Calculated properties

Tb5C2Br9 (P21/c, #14) / r2SCAN+rVV10 shifted to the HSE06 gap / refractive index at 589 nm (at 58° from c): 2.25 / refractive index at 589 nm (along b): 2.29 / refractive index at 589 nm (at 27° from a): 2.35
ScMgPd (I4mm, #107) / r2SCAN / width of hyperbolic range: 0.13 eV / mean interband ε2 from 800 to 2500 nm: 40
RbK(BF4)2 (R-3m) / r2SCAN shifted to the HSE06 gap / onset of direct absorption at 1 per μm: 11.03 eV / calculated onset above band gap: 0.72 eV / onset of direct absorption at 10 per μm: 11.51 eV / direct absorption at 589 nm: 0.00 per μm / efficiency of an ideal solar cell 0.5 μm thick by direct absorption: 0.0 %
Na4TlIn3O8 (R-3m, #166) / r2SCAN with spin–orbit coupling / valence spin splitting: 0.00 meV / valence spin splitting coefficient α: 0.00 eV Å / conduction spin splitting: 0.00 meV / conduction spin splitting coefficient α: 0.00 eV Å